Compound, Space group, System, Theory, E_f [eV]
tetragonal ZrW₂, "I4₁/amd, tetragonal", "neutral vacant tungsten site, -2.4% biaxial (001) strain, 24-atom supercell, W-rich conditions", PET-OMat-S (machine-learned potential), 3.3